Simulation summary

otherwise H-covered Si(110), band of the Si-H stretch of SiH bonded to three Si (2 modes per cell) at the reacting site before the step Cl* + H* → HCl(g) (at two bonded surface atoms (Ge-Cl and Ge-H)), 1.3 nm² cell by DFT (PBEsol) (remark: not checked against measurements; rough, from few k-points) -> IR band intensity per simulation cell (sum over both field directions parallel to the surface) 46 km/mol
glassy HfO$_2$, reaction Hf-O + H2 → Hf-H + H-O of one molecule with one Hf-O bond, breaking one 1.92 Å bond, chosen for its low saddle-point energy, between an attacked Hf with 7 O ligands and a leaving O linking 2 Hf at an angle of 113° by rev-vdW-DF2 on r²SCAN+rVV10 geometries (remark: the same calculation in r2SCAN+rVV10 missed its lab check on reaction energies; a learned potential made the glass; other bonds change too; the search is unsure in glasses with a metal; the attacked bond doesn't fully break) -> energy of the product minus that of the free molecule plus the empty glass 0.42 eV
a free-standing (100) film of 6 cation layers cut from rutile (P42/mnm) TiO2, at +2% biaxial strain, bare by HSE06 on r²SCAN+rVV10 geometries (remark: not checked against measurements; the k-mesh can miss a band edge) -> electron affinity E$_{vac}$ − E$_C$ (bulk E$_C$, avg. of both faces) 5.03 eV
the gas-phase dissociative electron attachment e⁻ + GaHMeCl → GaMeCl + H⁻ by ωB97M-V//ωB97X-D3(BJ) (remark: not checked against measurements) -> thermochemical reaction threshold ΔE(0 K) 2.55 eV
the reaction CH3C(O)NCH* + O* → CH3C(O)NC* + OH* on Ru(10-15) by harmonic transition-state theory on r²SCAN+rVV10//rev-vdW-DF2 (remark: the same calculation in rev-vdW-DF2 missed its lab check on barriers) -> log10 of the site-normalized forward rate constant in s⁻¹ at unit coverages, 200 °C -1.4, log10 of the site-normalized forward rate constant in s⁻¹ at unit coverages, 300 °C 1.2, log10 of the site-normalized forward rate constant in s⁻¹ at unit coverages, 400 °C 3.0, log10 of the backward rate constant in site⁻¹ s⁻¹ at 300 °C and unit coverages -0.7
L12 ScPt$_3$ by RPBE + Boltzmann transport with electron-phonon scattering (remark: the same calculation in r2SCAN missed its lab check) -> ρ$_{ph}$(295 K) 18.1 μΩ cm, phonon-limited electron mean free path at 295 K, calculated as ρλ divided by the phonon-limited resistivity 5.68 nm
an interstitial O2 molecule in amorphous In-Ga oxide (In:Ga = 1:1), charge 0, as a triplet O2 molecule, with O bonded to no metal, and O bonded to no metal by DFT (r2SCAN) (remark: a learned potential made the glass) -> O–O bond length 1.211 Å, highest harmonic wavenumber of the defect with the host atoms frozen 1521 cm⁻¹, mean Bader charge on those oxygen atoms -0.08 e
bcc Mo(110) with 8.0 H atoms per nm², deposited at random and annealed, mean of 2 samples, 112 Å² surface cell by LAK + Boltzmann transport (remark: the same calculation in r2SCAN missed its lab check) -> diffuse scattering fraction 1 - p (0 for specular scattering) 0.344, dρ/d(1/t) per surface in the thick-film limit, averaged over transport directions 3.75 μΩ cm nm, (ρ$_{film}$ − ρ$_0$)·t/2 for a thick film with two identical surfaces, j ∥ [001] 3.74 μΩ cm nm, (ρ$_{film}$ − ρ$_0$)·t/2 for a thick film with two identical surfaces, j ∥ [1-10] 3.75 μΩ cm nm